Calculated properties

## polar Pca2₁ ZrO2 containing Be on 3.12% of cation sites together with compensating O-site vacancies on 1.56% of O sites, ε = -2% (biaxial), (111) film, Zr31BeO63 SQS supercell, uniform P reversal, oxygen moving across the cation planes via a Pbcm structure
DFT (PBEsol) results
remark: not checked against measurements
ΔEsw (switching barrier): 116.5 meV per formula unit
end-point energy difference of the switching path (final minus initial) at fixed dopant arrangement: 5.8 meV per formula unit
c-axis spontaneous polarization, half the polarization change on switching: 71.5 μC/cm²

## Li-Hf co-doped wurtzite GaN with 2.08% Li and 4.17% Hf on the cation sites, zero stress, single Ga45Hf2LiN48 SQS, homogeneous polarization switching via the nonpolar h-BN-like phase
DFT-LDA results
remark: not checked against measurements
ΔEsw (switching barrier): 408.4 meV per formula unit
end-point energy difference of the switching path (final minus initial) at fixed dopant arrangement: -1.1 meV per formula unit
c-axis spontaneous polarization, half the polarization change on switching: 134.1 μC/cm²

## Mg-Si co-doped wurtzite AlN with 16.7% Mg and 16.7% Si on the cation sites, (0001) film, in-plane biaxial strain +2%, a single quasi-random Al32Mg8Si8N48 configuration, best (lowest) unconstrained path found for reversing P in 48 f.u.
HSE06 on r2SCAN+rVV10 geometries results
remark: not checked against measurements
ΔEsw (switching barrier): 77.6 meV per formula unit

## Ca-Si co-doped wurtzite Al0.75Sc0.25N with 4.17% Ca and 4.17% Si on the cation sites, unstressed, one Al32Sc12Si2Ca2N48 SQS, +P to −P along the lowest unconstrained path located, 48 f.u. switched
r2SCAN meta-GGA results
remark: not checked against measurements
ΔEsw (switching barrier): 73.1 meV per formula unit

## polar orthorhombic (Pca21) HfO2 with Y on 6.25% of the cation sites and compensating vacancies on 1.56% of the O sites, (111) film at +2% biaxial strain, one quasi-random Hf30Y2O63 cell, uniform polarization reversal with oxygen crossing the cation planes, through Pbcm
DFT (PBEsol) results
remark: not checked against measurements
ΔEsw (switching barrier): 174.3 meV per formula unit
end-point energy difference of the switching path (final minus initial) at fixed dopant arrangement: -2.9 meV per formula unit
c-axis spontaneous polarization, half the polarization change on switching: 70.2 μC/cm²

## Hf0.5Zr0.5O2:(Mg,W) in the polar Pca2₁ phase, on 3.12% and 3.12% of cation sites respectively, 0 GPa, one Hf15Zr15MgWO64 quasirandom supercell, spatially uniform +P to −P switching, cross-plane oxygen motion through Pbcm
DFT (PBEsol) results
remark: not checked against measurements
ΔEsw (switching barrier): 149.5 meV per formula unit
end-point energy difference of the switching path (final minus initial) at fixed dopant arrangement: 0.1 meV per formula unit
c-axis spontaneous polarization, half the polarization change on switching: 68.3 μC/cm²

## polar Pca2₁ Hf0.5Zr0.5O2 containing Be on 3.12% of cation sites together with compensating O-site vacancies on 1.56% of O sites, (001) film, -2% biaxial strain, Zr16Hf15BeO63 SQS cell, homogeneous polarization switching with polar and spacer layers interchanged
r2SCAN+rVV10 results
remark: not checked against measurements
ΔEsw (switching barrier): 57.9 meV per formula unit
end-point energy difference of the switching path (final minus initial) at fixed dopant arrangement: 13.1 meV per formula unit
c-axis spontaneous polarization, half the polarization change on switching: 53.6 μC/cm²

## polar Pca2₁ Hf0.5Zr0.5O2 containing Sr on 3.12% of cation sites together with compensating O-site vacancies on 1.56% of O sites, (111) film, +3% biaxial strain, Zr16Hf15SrO63 SQS cell, homogeneous polarization switching with polar and spacer layers interchanged
r2SCAN meta-GGA results
remark: not checked against measurements
ΔEsw (switching barrier): 33.1 meV per formula unit
end-point energy difference of the switching path (final minus initial) at fixed dopant arrangement: 6.2 meV per formula unit
c-axis spontaneous polarization, half the polarization change on switching: 37.4 μC/cm²

## polar Pca2₁ Hf0.5Zr0.5O2 containing Er on 6.25% of cation sites together with compensating O-site vacancies on 1.56% of O sites, ε = +2% (biaxial), (001) film, Hf15Zr15Er2O63 SQS supercell, uniform P reversal, oxygen moving across the cation planes via a Pbcm structure
r2SCAN+rVV10 results
remark: not checked against measurements
ΔEsw (switching barrier): 152.6 meV per formula unit
end-point energy difference of the switching path (final minus initial) at fixed dopant arrangement: 4.3 meV per formula unit
c-axis spontaneous polarization, half the polarization change on switching: 68.9 μC/cm²

## wurtzite Al0.75Sc0.25N doped with Si (6.25% of cation sites), charge-compensated by cation vacancies (2.08% of cation sites), ε = +2% (biaxial), (0001) film, Al32Sc12Si3N48 SQS supercell, collective wurtzite-to-wurtzite inversion via the layered-hexagonal geometry
DFT-LDA results
remark: not checked against measurements
ΔEsw (switching barrier): 127.9 meV per formula unit
end-point energy difference of the switching path (final minus initial) at fixed dopant arrangement: 0.0 meV per formula unit
c-axis spontaneous polarization, half the polarization change on switching: 103.0 μC/cm²

## polar Pca2₁ Hf0.5Zr0.5O2 containing Ga on 12.5% of cation sites together with compensating O-site vacancies on 3.12% of O sites, (001) film, in-plane biaxial strain 0%, a single quasi-random Hf14Zr14Ga4O62 configuration, best (lowest) unconstrained path found for reversing P in 32 f.u.
r2SCAN+rVV10 results
remark: not checked against measurements
ΔEsw (switching barrier): 67.6 meV per formula unit

## polar orthorhombic (Pca21) Hf0.5Zr0.5O2 with Zn on 3.12% of the cation sites and compensating vacancies on 1.56% of the O sites, (111) film at -2% biaxial strain, one quasi-random Zr16Hf15ZnO63 cell, uniform polarization reversal with oxygen crossing the cation planes, through Pbcm
r2SCAN meta-GGA results
remark: not checked against measurements
ΔEsw (switching barrier): 140.1 meV per formula unit
end-point energy difference of the switching path (final minus initial) at fixed dopant arrangement: 1.8 meV per formula unit
c-axis spontaneous polarization, half the polarization change on switching: 66.0 μC/cm²

## polar Pca2₁ ZrO2 containing Y on 12.5% of cation sites together with compensating O-site vacancies on 3.12% of O sites, (001) film, in-plane biaxial strain +2%, a single quasi-random Zr28Y4O62 configuration, best (lowest) unconstrained path found for reversing P in 32 f.u.
HSE06 on r2SCAN+rVV10 geometries results
remark: not checked against measurements; a more distorted form of the stress-free polar phase is lower
ΔEsw (switching barrier): 14.5 meV per formula unit

## polar Pca2₁ Hf0.5Zr0.5O2 containing Ca on 6.25% of cation sites together with compensating O-site vacancies on 3.12% of O sites, ε = -2% (biaxial), (111) film, Hf15Zr15Ca2O62 SQS supercell, uniform P reversal, oxygen moving across the cation planes via a Pbcm structure
HSE06 on r2SCAN+rVV10 geometries results
remark: not checked against measurements
ΔEsw (switching barrier): 150.8 meV per formula unit

## wurtzite Zn0.67Mg0.33O doped with Ti (4.17% of cation sites), charge-compensated by cation vacancies (4.17% of cation sites), zero stress, single Zn28Mg16Ti2O48 SQS, homogeneous polarization switching via the nonpolar h-BN-like phase
DFT-LDA results
remark: not checked against measurements
ΔEsw (switching barrier): 12.7 meV per formula unit
end-point energy difference of the switching path (final minus initial) at fixed dopant arrangement: -6.6 meV per formula unit
c-axis spontaneous polarization, half the polarization change on switching: 70.9 μC/cm²

## polar orthorhombic (Pca21) ZrO2 with Mg on 3.12% of the cation sites and Nb on 6.25% of the cation sites, stress-free, one quasi-random Zr29Nb2MgO64 cell, uniform polarization reversal through the tetragonal structure
r2SCAN+rVV10 results
remark: not checked against measurements
ΔEsw (switching barrier): 35.0 meV per formula unit
end-point energy difference of the switching path (final minus initial) at fixed dopant arrangement: -0.3 meV per formula unit
c-axis spontaneous polarization, half the polarization change on switching: 53.4 μC/cm²

## ZrO2:(Sr,Mo) in the polar Pca2₁ phase, on 3.12% and 3.12% of cation sites respectively, no applied stress, one quasirandom Zr30SrMoO64 supercell, single-domain homogeneous reversal by way of the T phase (P4_2/nmc)
DFT-LDA results
remark: not checked against measurements
ΔEsw (switching barrier): 27.7 meV per formula unit
end-point energy difference of the switching path (final minus initial) at fixed dopant arrangement: -6.7 meV per formula unit
c-axis spontaneous polarization, half the polarization change on switching: 55.7 μC/cm²

## polar orthorhombic (Pca21) HfO2 with Ca on 3.12% of the cation sites, compensating vacancies on 1.56% of the O sites and uncompensated vacancies on 3.12% of the O sites, stress-free, one quasi-random Hf31CaO61 cell, uniform polarization reversal with the polar and spacer layers swapping roles
HSE06 on r2SCAN+rVV10 geometries results
remark: not checked against measurements
ΔEsw (switching barrier): 65.0 meV per formula unit

## polar Pca2₁ HfO2 containing Gd on 6.25% of cation sites together with compensating O-site vacancies on 1.56% of O sites, (111) film, 0% biaxial strain, Hf30Gd2O63 SQS cell, homogeneous polarization switching with polar and spacer layers interchanged
r2SCAN meta-GGA results
remark: not checked against measurements
ΔEsw (switching barrier): 65.1 meV per formula unit
end-point energy difference of the switching path (final minus initial) at fixed dopant arrangement: 17.8 meV per formula unit
c-axis spontaneous polarization, half the polarization change on switching: 46.8 μC/cm²

## Zn-Mo co-doped wurtzite AlN with 25% Zn and 8.33% Mo on the cation sites, zero stress, single Al32Zn12Mo4N48 SQS, homogeneous polarization switching via the nonpolar h-BN-like phase
DFT (PBEsol) results
remark: not checked against measurements; an electronic state is unsure; a structure has almost no gap, so the k-mesh may be too coarse; a structure wasn't relaxed in its final electronic state
ΔEsw (switching barrier): 168.9 meV per formula unit
end-point energy difference of the switching path (final minus initial) at fixed dopant arrangement: 19.0 meV per formula unit

## polar Pca2₁ Hf0.25Zr0.75O2 containing La on 6.25% of cation sites together with compensating O-site vacancies on 1.56% of O sites, no applied stress, one quasirandom Zr23Hf7La2O63 supercell, single-domain homogeneous reversal by way of the T phase (P4_2/nmc)
r2SCAN meta-GGA results
remark: not checked against measurements
ΔEsw (switching barrier): 51.7 meV per formula unit
end-point energy difference of the switching path (final minus initial) at fixed dopant arrangement: 40.5 meV per formula unit
c-axis spontaneous polarization, half the polarization change on switching: 45.1 μC/cm²

## Mg-Ti co-doped wurtzite GaN with 8.33% Mg and 8.33% Ti on the cation sites, ε = +2% (biaxial), (0001) film, Ga40Mg4Ti4N48 SQS supercell, collective wurtzite-to-wurtzite inversion via the layered-hexagonal geometry
r2SCAN+rVV10 results
remark: not checked against measurements
ΔEsw (switching barrier): 355.2 meV per formula unit
end-point energy difference of the switching path (final minus initial) at fixed dopant arrangement: 3.0 meV per formula unit
c-axis spontaneous polarization, half the polarization change on switching: 123.0 μC/cm²

## HfO2:(Sc,P) in the polar Pca2₁ phase, on 3.12% and 3.12% of cation sites respectively, unstressed, one Hf30ScPO64 SQS, +P to −P along the lowest unconstrained path located, 32 f.u. switched
r2SCAN meta-GGA results
remark: not checked against measurements
ΔEsw (switching barrier): 45.9 meV per formula unit

## HfO2:(Sr,W) in the polar Pca2₁ phase, on 6.25% and 6.25% of cation sites respectively, 0 GPa, one Hf28Sr2W2O64 quasirandom supercell, spatially uniform +P to −P switching, cross-plane oxygen motion through Pbcm
DFT-LDA results
remark: not checked against measurements
ΔEsw (switching barrier): 141.4 meV per formula unit
end-point energy difference of the switching path (final minus initial) at fixed dopant arrangement: 0.6 meV per formula unit
c-axis spontaneous polarization, half the polarization change on switching: 67.9 μC/cm²

## polar Pca2₁ HfO2 containing Li on 6.25% of cation sites together with compensating O-site vacancies on 4.69% of O sites, 0 GPa, one Hf30Li2O61 quasirandom supercell, spatially uniform +P to −P switching, cross-plane oxygen motion through Pbcm
DFT-LDA results
remark: not checked against measurements
ΔEsw (switching barrier): 172.5 meV per formula unit
end-point energy difference of the switching path (final minus initial) at fixed dopant arrangement: 23.5 meV per formula unit
c-axis spontaneous polarization, half the polarization change on switching: 70.4 μC/cm²

## ZrO2:(Sc,Mo) in the polar Pca2₁ phase, on 6.25% and 3.12% of cation sites respectively, no applied stress, one quasirandom Zr29Sc2MoO64 supercell, single-domain homogeneous reversal by way of the T phase (P4_2/nmc)
r2SCAN+rVV10 results
remark: not checked against measurements
ΔEsw (switching barrier): 33.4 meV per formula unit
end-point energy difference of the switching path (final minus initial) at fixed dopant arrangement: -0.8 meV per formula unit
c-axis spontaneous polarization, half the polarization change on switching: 53.2 μC/cm²

## polar orthorhombic (Pca21) HfO2 with In on 6.25% of the cation sites and compensating vacancies on 1.56% of the O sites, (111) film at +2% biaxial strain, one quasi-random Hf30In2O63 cell, lowest unconstrained path found for polarization reversal in 32 formula units
DFT (PBEsol) results
remark: not checked against measurements
ΔEsw (switching barrier): 27.6 meV per formula unit

## polar orthorhombic (Pca21) Hf0.5Zr0.5O2 with Tm on 6.25% of the cation sites and compensating vacancies on 1.56% of the O sites, stress-free, one quasi-random Hf15Zr15Tm2O63 cell, lowest unconstrained path found for polarization reversal in 32 formula units
r2SCAN meta-GGA results
remark: not checked against measurements
ΔEsw (switching barrier): 41.1 meV per formula unit

## Hf0.5Zr0.5O2:(Y,Ta) in the polar Pca2₁ phase, on 6.25% and 6.25% of cation sites respectively, (001) film, in-plane biaxial strain 0%, a single quasi-random Hf14Zr14Y2Ta2O64 configuration, best (lowest) unconstrained path found for reversing P in 32 f.u.
HSE06 on r2SCAN+rVV10 geometries results
remark: not checked against measurements
ΔEsw (switching barrier): 39.7 meV per formula unit

## HfO2:(Sc,P) in the polar Pca2₁ phase, on 6.25% and 6.25% of cation sites respectively, no applied stress, one quasirandom Hf28Sc2P2O64 supercell, single-domain homogeneous reversal by way of the T phase (P4_2/nmc)
HSE06 on r2SCAN+rVV10 geometries results
remark: not checked against measurements; the path passes a structure below both polar states; the tetragonal structure is distorted
ΔEsw (switching barrier): 26.3 meV per formula unit

## polar Pca2₁ HfO2 containing Sc on 6.25% of cation sites together with compensating O-site vacancies on 1.56% of O sites, (111) film, +2% biaxial strain, Hf30Sc2O63 SQS cell, homogeneous polarization switching with polar and spacer layers interchanged
HSE06 on r2SCAN+rVV10 geometries results
remark: not checked against measurements; may be too low, as this method's own top may lie elsewhere; another path to the same state is lower
ΔEsw (switching barrier): 42.2 meV per formula unit

## Zn-Ge co-doped wurtzite GaN with 25% Zn and 25% Ge on the cation sites, unstressed, one Ga24Zn12Ge12N48 SQS, +P to −P along the lowest unconstrained path located, 48 f.u. switched
HSE06 on r2SCAN+rVV10 geometries results
remark: not checked against measurements
ΔEsw (switching barrier): 108.5 meV per formula unit